{"formula": "C34H24S2", "sg": "C2/c, No. 15", "xc": "DFT (LDA)", "remark": "doubtful: it includes the strain energy of another functional's geometry", "formation energy from the elements [eV atom⁻¹]": 0.04}
{"formula": "TaMo3Se6Te2", "sg": "P-6m2, No. 187", "xc": "HSE06+D3(BJ)", "remark": "doubtful: it includes the strain energy of another functional's geometry", "formation energy from the elements [eV atom⁻¹]": -0.60}
{"formula": "Sr2N", "sg": "R-3m, No. 166", "xc": "SevenNet-l3i5 (machine-learned potential)", "remark": "doubtful: it includes the strain energy of another functional's geometry", "formation energy from the elements [eV atom⁻¹]": -0.57}
{"formula": "Pb2CdSeO6", "sg": "Fm-3m, No. 225", "xc": "BEEF-vdW", "formation energy from the elements [eV atom⁻¹]": -0.88}